* Na₂VCl₆ (P2₁/c, monoclinic): HSE06 calculated E_gap 2.49 eV
* MgVN₂ (P2/c, monoclinic): HSE06 calculated E_gap 1.49 eV